DFT results

AuSn (space group P6_3/mmc, hexagonal), NiAs structure, sheared on the (10-10) plane in the [-12-10] direction, all other stresses zero by r2SCAN meta-GGA (remark: past the first instability in r2SCAN) -> lowest phonon frequency at 31.5% shear strain (small-supercell wavevectors, translational modes excluded, negative if imaginary) -0.31 THz
cobalt aluminide (space group Pm-3m, cubic), under uniaxial tension along [100], all other stress components relaxed by r2SCAN meta-GGA (remark: run without spin, though a magnetic state lies lower at the highest stress) -> minimum phonon frequency over q-points commensurate with a small supercell at a tensile strain of 22.5% (excluding acoustic modes at Γ, imaginary given as negative) 1.58 THz, minimum phonon frequency over q-points commensurate with a small supercell at a tensile strain of 25% (excluding acoustic modes at Γ, imaginary given as negative) 0.89 THz
scandium trialuminide (space group Pm-3m, cubic), L1₂, (110) plane, [001] shear direction, other stresses zero by r2SCAN meta-GGA (remark: past the first instability in r2SCAN) -> lowest phonon frequency at 24.5% shear strain (small-supercell wavevectors, translational modes excluded, negative if imaginary) -1.92 THz, lowest phonon frequency at 28% shear strain (small-supercell wavevectors, translational modes excluded, negative if imaginary) -3.09 THz, lowest phonon frequency at 31.5% shear strain (small-supercell wavevectors, translational modes excluded, negative if imaginary) -3.80 THz
scandium nitride (space group Fm-3m, cubic), under uniaxial tension along [111], all other stress components relaxed by r2SCAN meta-GGA (remark: past the first instability in r2SCAN) -> minimum phonon frequency over q-points commensurate with a small supercell at a tensile strain of 10% (excluding acoustic modes at Γ, imaginary given as negative) -4.35 THz, minimum phonon frequency over q-points commensurate with a small supercell at a tensile strain of 12.5% (excluding acoustic modes at Γ, imaginary given as negative) -5.74 THz, minimum phonon frequency over q-points commensurate with a small supercell at a tensile strain of 20% (excluding acoustic modes at Γ, imaginary given as negative) -6.85 THz, minimum phonon frequency over q-points commensurate with a small supercell at a tensile strain of 32.5% (excluding acoustic modes at Γ, imaginary given as negative) -11.04 THz
hafnium (space group P6_3/mmc, hexagonal), fully relaxed (10-10)[-12-10] shear deformation by r2SCAN meta-GGA -> lowest phonon frequency at 10.5% shear strain (small-supercell wavevectors, translational modes excluded, negative if imaginary) 0.90 THz
CuI (space group F-43m), in tension along [100], other stresses relaxed by r2SCAN meta-GGA (remark: past the first instability in r2SCAN) -> minimum phonon frequency over q-points commensurate with a small supercell at a tensile strain of 30% (excluding acoustic modes at Γ, imaginary given as negative) -1.10 THz, minimum phonon frequency over q-points commensurate with a small supercell at a tensile strain of 35% (excluding acoustic modes at Γ, imaginary given as negative) -2.18 THz, minimum phonon frequency over q-points commensurate with a small supercell at a tensile strain of 52.5% (excluding acoustic modes at Γ, imaginary given as negative) -3.77 THz
tungsten disulfide (space group P6_3/mmc, hexagonal), polytype 2H, tensile axis [10-10], other σij = 0 by r²SCAN+rVV10 -> minimum phonon frequency over q-points commensurate with a small supercell at a tensile strain of 22.5% (excluding acoustic modes at Γ, imaginary given as negative) 0.47 THz
hafnium disilicide (space group Cmcm, orthorhombic), C49 (axes c < a < b), relaxed uniaxial tension in the [010] direction by r2SCAN meta-GGA -> minimum phonon frequency over q-points commensurate with a small supercell at a tensile strain of 17.5% (excluding acoustic modes at Γ, imaginary given as negative) 1.75 THz
silicon carbide (space group F-43m, cubic), uniaxial strain εzz, z ⊥ (110), εxx = εyy = εxy = 0 by r2SCAN meta-GGA -> minimum phonon frequency over q-points commensurate with a small supercell at a tensile strain of 21% (excluding acoustic modes at Γ, imaginary given as negative) 6.20 THz
Ru (space group Fm-3m), in tension along [211], other stresses relaxed by r2SCAN meta-GGA (remark: past the first instability in r2SCAN) -> minimum phonon frequency over q-points commensurate with a small supercell at a tensile strain of 7.5% (excluding acoustic modes at Γ, imaginary given as negative) -2.65 THz, minimum phonon frequency over q-points commensurate with a small supercell at a tensile strain of 10% (excluding acoustic modes at Γ, imaginary given as negative) -3.75 THz, minimum phonon frequency over q-points commensurate with a small supercell at a tensile strain of 17.5% (excluding acoustic modes at Γ, imaginary given as negative) -5.11 THz
aluminum arsenide (space group F-43m, cubic), [111] tensile test at a constant confining pressure of 8 GPa, other stresses relaxed, stress and strain measured from the hydrostatically compressed state by r2SCAN meta-GGA -> minimum phonon frequency over q-points commensurate with a small supercell at a tensile strain of 20% (excluding acoustic modes at Γ, imaginary given as negative) 2.38 THz
VC (space group Fm-3m), in tension along [100], other stresses relaxed by r2SCAN meta-GGA (remark: past the first instability in r2SCAN) -> minimum phonon frequency over q-points commensurate with a small supercell at a tensile strain of 5% (excluding acoustic modes at Γ, imaginary given as negative) -0.83 THz, minimum phonon frequency over q-points commensurate with a small supercell at a tensile strain of 7.5% (excluding acoustic modes at Γ, imaginary given as negative) -3.09 THz, minimum phonon frequency over q-points commensurate with a small supercell at a tensile strain of 10% (excluding acoustic modes at Γ, imaginary given as negative) -4.14 THz, minimum phonon frequency over q-points commensurate with a small supercell at a tensile strain of 15% (excluding acoustic modes at Γ, imaginary given as negative) -8.65 THz